Calculated properties

| Crystal | Symmetry | Case | Theory | Result |
|---|---|---|---|---|
| Ga4P3Bi | I-42m | - | LDA | calculated smallest direct gap 0.518 eV |
| V2CoIrSi2 | P-4m2 | +2% uniaxial strain along [110], other dimensions held | r2SCAN | calculated smallest direct gap 0.603 eV |
| C8H10N2O6 | P1 | +2.4% uniaxial strain along [100] | SOGGA | calculated smallest direct gap 2.749 eV |
| GeSiO4 | Cmmm | - | B1WC | calculated smallest direct gap 5.061 eV |
| C3H12GaN | R3m | at 6 GPa | DD-r2SCANH | calculated smallest direct gap 8.592 eV |
| strontium dioxide (SrO2) | Pnma | - | HSE06 | calculated smallest direct gap 4.860 eV |
| CN2OS2 | P212121 | - | HSE06+D3(BJ) | calculated smallest direct gap 3.519 eV; median energy of the optical transitions 8.320 eV |
| Y3Sc3Ta2O14 | C2 | - | mBJ | calculated smallest direct gap 4.856 eV |